ordered Ga0.6Al0.4P0.8Sb0.2 (space group R3m, no. 160) by optPBE-vdW -> volume 22.7 Å³/atom